Simulation summary

compound & symmetry & method & result \\
\hline
double perovskite Bi₂NiMnO₆ & P2₁/c, no. 14 & r²SCAN+U & absolute value of the spin moment μS at the Ni site (SOC included) 1.66 μB; absolute value of the spin moment μS at the Mn site (SOC included) 2.73 μB; total spin moment M_spin with spin–orbit coupling (SOC) 4.99 μB per formula unit \\
FeNi₅Sb & P4/mmm, no. 123 & DFT-r2SCAN & absolute value of the spin moment μS at the Fe site (SOC included) 3.21 μB \\
Ba₃LaPu₂O₉ & C2/m, no. 12 & DFT-r2SCAN & absolute value of the spin moment μS at the Pu site (SOC included) 2.95 μB \\
Zr₄CoSn & P4/mcc, no. 124 & DFT-r2SCAN & absolute value of the spin moment μS at the Co site (SOC included) 0.19 μB \\
tetragonal Heusler Pt₂MnGa & - & DFT-r2SCAN & absolute value of the spin moment μS at the Pt site (SOC included) 0.19 μB; absolute value of the spin moment μS at the Mn site (SOC included) 3.98 μB; total spin moment M_spin with spin–orbit coupling (SOC) 4.33 μB per formula unit \\
LiPuO₄ & P2₁/c, no. 14 & r²SCAN+U & absolute value of the spin moment μS at the Pu site (SOC included) 0.93 μB \\
Cs₂IrOCl₅ & Cmcm, no. 63 & r²SCAN+rVV10 & absolute value of the spin moment μS at the Ir site (SOC included) 0.52 μB; absolute value of the spin moment μS at the O site (SOC included) 0.77 μB \\
HfMnRh₄Zn₂ & P4/mmm, no. 123 & DFT-r2SCAN & absolute value of the spin moment μS at the Mn site (SOC included) 3.86 μB \\
NiTi3Sn2(PO4)6 & R3 & r²SCAN+U & absolute value of the spin moment μS at the Ni site (SOC included) 1.72 μB; total spin moment M_spin with spin–orbit coupling (SOC) 2.00 μB per formula unit \\
WNi₂Rh₂ & C2/m, no. 12 & DFT-r2SCAN & absolute value of the spin moment μS at the Ni site (SOC included) 0.43 μB; absolute value of the spin moment μS at the Rh site (SOC included) 0.20 μB; total spin moment M_spin with spin–orbit coupling (SOC) 1.18 μB per formula unit \\
CuMoTeO₆ & P-42₁m, no. 113 & r²SCAN+rVV10 & absolute value of the spin moment μS at the Cu site (SOC included) 0.70 μB; total spin moment M_spin with spin–orbit coupling (SOC) 1.00 μB per formula unit \\
Na₃Ag₂IrO₆ & C2/m, no. 12 & DFT-r2SCAN & absolute value of the spin moment μS at the Ir site (SOC included) 0.90 μB \\
Li2AgNpS4 & P2/m & DFT-r2SCAN & absolute value of the spin moment μS at the Np site (SOC included) 2.44 μB; absolute value of the spin moment μS at the S site (SOC included) 0.15 μB; total spin moment M_spin with spin–orbit coupling (SOC) 1.90 μB per formula unit \\
K₃TlCo₂F₉ & P-3m1, no. 164 & r²SCAN+U & absolute value of the spin moment μS at the Tl site (SOC included) 0.19 μB; absolute value of the spin moment μS at the Co site (SOC included) 2.57 μB \\
Rb₃YPu₂Te₆ & C2/m, no. 12 & r²SCAN+rVV10 & absolute value of the spin moment μS at the Pu site (SOC included) 4.79 μB \\
NiMn2Te2 & Ibam & r²SCAN+rVV10 & absolute value of the spin moment μS at the Mn site (SOC included) 4.20 μB \\